DFT results

compound; symmetry; theory; r2SCAN electron-phonon coupling constant λ at a doping of 0.1 holes per atom; logarithmic average phonon frequency ω_log at 0.1 holes per atom in r2SCAN [meV]; superconducting critical temperature T_c at a hole doping of 0.1 per atom (anisotropic theory, r2SCAN) [K]; superconducting critical temperature T_c at a hole concentration of 0.1 per atom in r2SCAN [K]
PbSnTeSe; R3m; DFT (r2SCAN); 1.07; 7.4; 7.1; 6.9
MgHg₃Se₄; P4̄3m; DFT (r2SCAN); 0.33; 5.2; 0.0; 0.0